DFT results

Within vdW-DF2, SiH2(NHtBu)2 adsorbed on bare TiN(111), ending in Ti (intact molecule, surface coverage 0.68 nm^-2) (remark: the same calculation in r2SCAN+rVV10 missed its lab check; at best metastable, as a reacted form is lower in r2SCAN+rVV10) is found to have an adsorption energy (negative if bound) of -2.38 eV.

CH3 adsorbed on I-precovered (6.4 nm⁻²) Al-terminated Al3Ti(110) (supercell area of 1.4 nm²) was studied in r2SCAN+rVV10//rev-vdW-DF2 (remark: the same calculation in rev-vdW-DF2 missed its lab check on clean surfaces; an adsorbed state may be short-lived; the layer has a lower arrangement that the search missed), where its adsorption energy (negative if bound) equals -0.97 eV.

Within rev-vdW-DF2, MoOCl4 adsorbed on Mo(321) precovered with 5.4 Al per nm² (1.11 nm² cell) (remark: this method missed its lab check on clean surfaces; an adsorbed state may be short-lived; it may split as it lands) is found to have an adsorption energy (negative if bound) of -5.19 eV and a change in adsorption energy from the clean surface (positive if weaker) of 1.67 eV.

SiH2Cl2 adsorbed on Mo-precovered (17.7 nm⁻²) Si-terminated Mo3Si(110) (supercell area of 1.35 nm²) was studied in rev-vdW-DF2 (remark: this method missed its lab check on clean surfaces; an adsorbed state may be short-lived; it may split as it lands), where its adsorption energy (negative if bound) equals -1.22 eV.

CuCl adsorbed on Al/Cu-terminated θ-CuAl2(101) was studied in r2SCAN+rVV10//rev-vdW-DF2 (remark: the same calculation in rev-vdW-DF2 missed its lab check), where its adsorption energy (negative if bound) equals -4.01 eV and its formation energy (against Cu(s), HCl(g) and H2(g)) equals -1.54 eV.

(CH3)3CNH2 adsorbed on the (111) face of rhodium after preadsorption of 1.9 C5H4CH3 groups per nm² (supercell area of 1.57 nm²) was studied in RPBE//rev-vdW-DF2 (remark: the same calculation in rev-vdW-DF2 missed its lab check on clean surfaces), where its adsorption energy (negative if bound) equals 0.15 eV.

Sn(NMe2)4 adsorbed on bare monoclinic HfO2(001) (intact molecule, surface coverage 0.95 nm^-2) was studied in RPBE-D3//r2SCAN+rVV10 (remark: not checked against measurements; the clean slab may have lower forms), where its adsorption energy (negative if bound) equals -3.63 eV.

Si2Cl6 adsorbed on Br-precovered (5.2 nm⁻²) Si-terminated NbSi2(10-12) (supercell area of 1.53 nm²) was studied in optB88-vdW//rev-vdW-DF2 (remark: the same calculation in rev-vdW-DF2 missed its lab check on clean surfaces; the surface itself rearranges), where its adsorption energy (negative if bound) equals -0.74 eV and its change in adsorption energy from the clean surface (positive if weaker) equals -0.07 eV.

PH3 adsorbed on clean zinc-blende ZnS(110) (intact molecule, surface coverage 0.82 nm^-2) was studied in r2SCAN+rVV10 (remark: this method missed its lab check), where its adsorption energy (negative if bound) equals -0.81 eV.

HI adsorbed on Ru(0001) with a precoverage of 5.9 C2H5 nm⁻² (supercell area of 1.02 nm²) was studied in rev-vdW-DF2 (remark: this method missed its lab check on clean surfaces), where its adsorption energy (negative if bound) equals -0.25 eV.

CH3CHNCH3 on Co/Si-terminated CoSi2(110) was studied in optB88-vdW//rev-vdW-DF2 (remark: the same calculation in rev-vdW-DF2 missed its lab check), where its adsorption energy (negative if bound) equals -1.74 eV and its formation energy (against CH4(g), NH3(g) and H2(g)) equals 1.67 eV.

AlClI2 adsorbed on Al-terminated Ni2Al3(10-11) was studied in RPBE//rev-vdW-DF2 (remark: the same calculation in rev-vdW-DF2 missed its lab check), where its adsorption energy (negative if bound) equals -1.96 eV and its formation energy (against Al(s), HCl(g), HI(g) and H2(g)) equals -4.70 eV.